* ordered Hf$_{0.5}$Zr$_{0.5}$O$_2$ [Pc], Cr-on-Hf substitution (CrHf), polar orthorhombic phase, Hf and Zr in alternate (001) planes, charge -1, spin 3/2, about C1 symmetry, nucleus: O with 1 Cr at 2.10 Å, 2 Zr at 2.13 to 2.30 Å and 1 Hf at 2.24 Å, 2.1 Å from the atom with the most spin: r2SCAN on HSE06 geometries (remark: the sign means little, as η is near 1) quadrupole coupling eQVzz/h of ¹⁷O 1.17 MHz
* quartz (silica) [P3$_2$21], defect pair of a Hf-on-Si substitution and a F-on-O substitution (HfSi–FO), total magnetic moment 0 μB for q = +1 and 1 μB for q = 0, metastable configuration at q = +1: HSE06 (remark: it has rearranged away from the named sites; one charge is never the lowest (negative U)) transition level above valence band (+1/0) 5.56 eV, transition level below conduction band (+1/0) 2.26 eV
* the aqueous cleavage of the Si-O bond of SiF3-OHf(OH)3 (a cluster model of a silicate of Hf) by OH⁻, 3 further explicit waters, etchant at 1 mol/L, an alternative to the lowest path found, associative path: ωB97M-V/SMD//B3LYP-D4 (remark: this method missed its lab check; the metal has fewer neighbors than in many solids, so may react far more easily than its film; the metal may hold too few waters; forms with a further bridge, which can be much lower, were left out) Gibbs energy barrier at 25 °C (largest rise from the reactants or any minimum reached first) 61.7 kJ/mol
* surface reaction CH$_3$CH$_2$OH(ads) → CH$_3$CH$_2$O(ads) + H(ads) on Cp-covered Mo(110) (2.3 Cp nm⁻²), in-plane cell area 1.75 nm²: rev-vdW-DF2 (remark: this method missed its lab check on clean surfaces' barriers; any barrier to entering the layer is left out) energy of the transition state relative to the gas-phase reactant -0.48 eV
* (01-12) surface of InF$_3$, reaction In(CH3CN)* + 3 F* → In vacancy + InF3(CH3CN)(g) at a top In atom (originally bonded to 6 F), surface area of 1.17 nm² per cell: RPBE//r2SCAN+rVV10 (remark: not checked against measurements) desorption energy of the etch product 2.81 eV
* Ni3Si [Pm-3m], In migration by the interstitial mechanism: r2SCAN Bader charge of In (in the lowest state) 0.63 e, magnetic moment of In (in the lowest state) 0.01 μB, relaxation volume (in the lowest state) 28.8 Å³, shortest In-Ni distance (in the lowest state) 2.54 Å, shortest In-Si distance (in the lowest state) 2.71 Å
* hexagonal Ta$_5$N$_6$ [P6$_3$/mcm], interstitial C atom ($\mathrm{C_{i}}$), lowest-energy site, kick-out configuration with C on the N site, C coordinated by 1 N, host N displaced from lattice sites, C referenced to diamond: PBEsol on rescaled r2SCAN geometries (remark: not checked against measurements; the real crystal is probably full of vacancies, unlike this ideal one) solution energy (without zero-point energy) 3.92 eV
* gaseous Zr(NEtMe)3, name: tris(ethylmethylamido)zirconium: binary-encounter-Bethe (BEB) theory on G0W0 levels//ωB97X-D3(BJ) (remark: not checked against measurements) total electron-impact ionization cross section at 8 eV 0.947 Å², total electron-impact ionization cross section at 10 eV 2.57 Å², total electron-impact ionization cross section at 12 eV 4.43 Å², total electron-impact ionization cross section at 15 eV 8.73 Å², total electron-impact ionization cross section at 20 eV 17.8 Å², total electron-impact ionization cross section at 30 eV 30.3 Å²
* interstitially incorporated N close to where the SiO$_2$ film meets the Si(001) substrate in model 2, interface 1, 1.3 Å deep in Si, 3 bonded Si neighbours when charged +1, 3 when charged -1: r2SCAN (remark: one site in one model; shallow levels aren't counted; includes a wider rearrangement of the stack; the defect moves or rebonds away from this site) stable charge with the Fermi level at the VBM of Si 1 e, stable charge with the Fermi level at the CBM of Si -1 e
* Ir(111) at a terrace loading of 8.8 O/nm², etch step *IrO2 + *O → IrO3(g) (the Ir is an adatom, and takes O from the terrace), surface area of 1.02 nm² per cell: r2SCAN+rVV10 (remark: not checked against measurements; its electronic state is in doubt) reaction energy (to the adsorbed products, before desorption) -0.10 eV, reaction energy (to the adsorbed product in its lowest form found) -0.40 eV
* β-Si$_3$N$_4$(0001) with 6.0 NH$_2$/nm² and 6.0 NH/nm², gain peak (mostly the bend of NH bonded to two Si; the higher in wavenumber of 2 such) in the infrared difference spectrum (after less before, reacting groups only, field normal to the surface, 20 cm-1 line width) of the step Ru(chd)(CO)3 → Ru(chd)(CO)2* + CO (chd = 1,3-cyclohexadiene), in-plane cell area of 1.5 nm²: r2SCAN+rVV10 (remark: such values missed their lab check in r2SCAN+rVV10; the product may have lower forms) harmonic wavenumber 1193 cm-1
* initially unpassivated silver (111) surface with hydrogen adsorbed to an areal density of 27.8 atoms/nm², surface area of 0.86 nm² per cell: r2SCAN+rVV10 (remark: a rebuilt layer, which a real surface needn't reach) mean Bader charge (added H bonded to 4 Ag, with at least one of those over 0.6 Å above it) -0.25 e, mean H-Ag bond length (added H bonded to 4 Ag, with at least one of those over 0.6 Å above it) 1.935 Å
* amorphous Ga-Zn-O with Ga:Zn = 1:5, O atom (neighbours Ga at 1.88 Å (which has 4 O), Zn at 1.94 Å (4 O), Zn at 2.05 Å (4 O), Zn at 2.27 Å (4 O); 2.79 Å from the defect) at an O vacancy (charge +2; the missing O was bonded to 4 Zn; nearest metals Zn at 2.1 Å, Zn at 2.6 Å, Zn at 2.7 Å, Zn at 2.8 Å and Zn at 3.4 Å): r2SCAN (remark: not checked against measurements; a learned potential made the glass; without the cell's charged background, about 0.2 eV higher per unit of positive charge; with the core hole its sign may differ) initial-state O 1s binding-energy shift (relative to its element's mean in the defect-free film) 0.20 eV, initial-state O 1s binding-energy shift (relative to the same atom without the defect) 0.57 eV
* α-alumina, Ni-on-Al substitution (NiAl), charge -1, spin 1, about C3 symmetry, nucleus: Al with 6 O at 1.81 to 1.99 Å, 3.21 Å from the atom with the most spin, mean of 3 alike: DD-PBE0 on HSE06 geometries (remark: the isotropic part lacks core polarization) isotropic ²⁷Al hyperfine coupling a -0.75 MHz, axial ²⁷Al hyperfine coupling b (A∥ = a + 2b) 0.54 MHz
* Si(100)-(2×1), with one OH and one H on each dimer, and every OH on the same side of the row, N atom (in C12H31MoN4; bonded to 2 C and Mo; accepting an H bond from O) of reacted Mo(NtBu)2(NMe2)2 (turned into C12H31MoN4 (with H from the slab, on O)), coverage 0.42 per nm²: r2SCAN ΔSCF on r2SCAN+rVV10 geometries (remark: not checked against measurements; the surface is metastable, as it has a lower form; other products may be lower) core-level N 1s binding-energy shift (relative to N bonded to 2 C and Mo in gaseous Mo(NtBu)2(NMe2)2) -0.75 eV, initial-state part of the N 1s shift (relative to N bonded to 2 C and Mo in gaseous Mo(NtBu)2(NMe2)2) 0.17 eV, final-state (screening) part of the N 1s shift (relative to N bonded to 2 C and Mo in gaseous Mo(NtBu)2(NMe2)2) -0.92 eV
* a single Pb adatom on Ta(110): r2SCAN+rVV10 (remark: this method missed its lab check on barriers) hopping diffusion barrier in the easiest direction 0.126 eV
* amorphous In-Zn-O with In:Zn = 1:1, O atom (bonded to 1 In and 3 Zn; 3.05 Å from the defect) at interstitial H (charge -1; as H on metal; nearest metals Zn at 1.6 Å, In at 2.0 Å, In at 2.7 Å, Zn at 2.7 Å and Zn at 2.8 Å): r2SCAN (remark: not checked against measurements; a learned potential made the glass; usually not the lowest form at this charge; includes a lasting rearrangement of the glass; without the cell's charged background, about 0.2 eV higher per unit of positive charge; with the core hole its sign may differ) initial-state O 1s binding-energy shift (relative to its element's mean in the defect-free film) -0.28 eV, initial-state O 1s binding-energy shift (relative to the same atom without the defect) 0.03 eV
* baddeleyite-type hafnium oxide, Te-on-O substitution (TeO), charge +2, on the O site with 3 Hf at 2.04 to 2.14 Å, atom: Te with 3 O at 2.17 to 2.78 Å and 8 Hf at 2.60 to 3.47 Å, part of the defect: HSE06 ΔSCF on r2SCAN geometries (remark: such values missed their lab check, which had only other elements) core-level Te 3d binding-energy shift (relative to Te on O's site at charge 0) 2.61 eV
* monoclinic gallium oxide, Sb-on-Ga substitution (SbGa), at the Ga site with 6 O neighbors (average distance 2.00 Å), spin moment 0 μB in the +2 charge state and 1 μB in the +1 charge state: HSE06 (remark: one charge is never the lowest (negative U); the host also self-traps holes; such values missed their lab check) emission width at 0 K (hole capture at charge +1) 0.67 eV
* clean (100) facet of MgO, ordered monolayer of the alcohol C18H38O (R-OH → RO* + H*, R = octadecyl, H* on a surface anion), grafting density 3.79 molecules/nm², 1 per simulation cell: optB88-vdW on rev-vdW-DF2 geometries (remark: this kind of calculation missed its lab check; such changes were mostly too negative; protons moved, so the layer isn't quite the equation's product) change in work function on coating (the step in the vacuum level, with no band bending) -0.49 eV
* (110) surface of CuCl, reaction Cu* + Cl* + HCOOH(g) → Cu(HCOO)* + HCl(g) at a top Cu atom (originally bonded to 3 Cl), surface area of 1.60 nm² per cell: rev-vdW-DF2//r2SCAN+rVV10 (remark: not checked against measurements; the whole slab distorted, so it may not be the real surface) reaction energy of the ligand's uptake 0.72 eV
* P42/nmc tetragonal ZrO$_2$, Sc on 12.5% of cation sites, compensating O vacancies on 3.12% of O sites, on a (001) polar-phase template at 0% epitaxial strain, in its own energetically favored orientation, one Zr$_{28}$Sc$_4$O$_{62}$ quasirandom configuration: r2SCAN+rVV10 volume per cation site 33.59 Å³, mean in-plane stress (positive if tensile) 1.6 GPa
* Cl diffusion along the coincidence interface of Cu(111) with two sheets of 2H-MoS2, near-coincidence 19:12 cell, rotated through 6.6°, MoS$_2$ layer under -0.2% and -0.2% in-plane strain: RPBE+D4 (remark: the same calculation in r2SCAN missed its lab check; an idealized interface) activation energy including any defect formation (along [-101]) 1.40 eV, activation energy including any defect formation (along [1-21]) 1.40 eV, activation energy in the easiest direction minus the bulk's -0.65 eV, activation energy in the easiest direction minus the bulk's, plus the segregation energy -2.08 eV
* non-crystalline In–Ga–Zn oxide with [In]:[Ga]:[Zn] = 1:4:1, hydroxyl's O at interstitial H (charge +1): r2SCAN with a full core hole (remark: such values missed their lab check; a learned potential made the glass; some sites include a lasting rearrangement of the glass) shift of the onset of the O K-edge absorption (relative to the same atom without the defect, mean over 32 sites) 1.84 eV, shift of the onset of the O K-edge absorption (relative to the same atom without the defect, lowest of 32 sites) 1.16 eV, shift of the onset of the O K-edge absorption (relative to the same atom without the defect, highest of 32 sites) 2.42 eV, scatter (1σ) of the shift of the onset of the O K-edge absorption (over 32 sites) 0.34 eV, shift of the onset of the O K-edge absorption (relative to the same atom without the defect, mean over the 7 sites where it's bonded to 2 Ga) 1.62 eV, shift of the onset of the O K-edge absorption (relative to the same atom without the defect, mean over the 6 sites where it's bonded to 1 Ga and 1 Zn) 1.96 eV